First-principles data

Cu3ScSe3 (space group R-3), temperature: 300, bands: hse06, carriers: electrons, doping: 19 / AMSET without the carriers' screening of phonons (r²SCAN's bands fitted to HSE06's, with spin-orbit coupling) / μe (AMSET, 300 K): 29 cm²/Vs / μe (AMSET, 300 K, second-best axis): 27 cm²/Vs / polar optical phonon (POP) fraction of intrinsic electron scattering at room temperature: 94 % / 1/τ_POP (electrons, pure crystal, 300 K): 57.4 per ps / electron drift mobility μ computed using AMSET at a carrier density of 10¹⁹ cm⁻³ and 300 K: 22 cm²/Vs / electron conductivity σn at room temperature (10¹⁹ electrons/cm³, AMSET): 36 S/cm
huntite-type YGa3(BO3)4 (space group R32) / HSE06 with spin-orbit coupling / theoretical band gap: 6.86 eV
Pt5Hf4SnS20 (space group C2/m) / r²SCAN+rVV10 / theoretical band gap: 1.22 eV
Na2InAlSn4 (space group Cc), temperature: 300 / r²SCAN+rVV10 / lattice contribution to the thermal conductivity at room temperature, maximized over direction (Boltzmann equation, r2SCAN functional): 0.75 W/(m K) / average lattice thermal conductivity κL at room temperature without isotope scattering (Boltzmann transport equation, r2SCAN): 0.66 W/(m K) / proportion of heat-carrying phonon scattering due to four-phonon interactions in an r2SCAN BTE calculation at room temperature: 18.1 % / thermal-conductivity-weighted median phonon mean free path at room temperature from r2SCAN BTE calculations: 18.6 nm / r2SCAN phonon thermal conductivity in the a direction at room temperature from Boltzmann transport theory: 0.74 W/(m K) / κ_lat,b (300 K, BTE, r2SCAN): 0.67 W/(m K)
intermetallic WRe (space group P4/nmm), (212) surface plane / r2SCAN / E_surf: 3.41 J m-2
bismuth iridium selenide (BiIrSe2) (space group R-3m), (01-18) surface plane / r²SCAN+rVV10 / work function: 4.88 eV
TlSiSe3 (space group R-3) / r²SCAN+rVV10 / compression modulus: 31 GPa
Ba2Sr2NiCrOs2O12 (space group R-3m) / r2SCAN / site magnetic moment (max.): 2.19 Bohr magnetons / μ_0M_s: 0.19 T / magnitude of the spin polarization at the Fermi level: 100 % / energy gain of the FM state over the most stable alternative spin configuration: -132 meV per magnetic atom
MgZn2Al3Sb3Te3 (space group Pmn21) / r2SCAN / volume per atom: 29.9 A^3/atom
Nd14Cu2P6S7 (space group R-3m) / r²SCAN, from the optical spectrum / ωp,intra: 3.41 eV
lithium beryllium oxide (Li6BeO4) (space group Pmmn) / r2SCAN / volume per atom: 8.1 A^3/atom
NdCrB4 (space group Cmmm), (021) surface / r2SCAN / E_surf: 2.46 J m-2
LiBe3Al4B4 (space group P-43m), spin-orbit: if heavy / linear response in r²SCAN / electron-phonon coupling constant λ: 0.23
beryllium germanide (Be2Ge) (space group Fm-3m) / r2SCAN / mass density: 3.92 g/cm3 / atomisation energy per atom: 3.60 eV atom⁻¹ / DOS at the Fermi level: 0.075 per eV per atom
Sr2CuO2Cl (space group R-3m) / HSE06+D3 / theoretical band gap: 4.23 eV
SrC3Br (space group P-3m1) / r2SCAN / shear modulus μ: 39 GPa / Young's modulus E: 93 GPa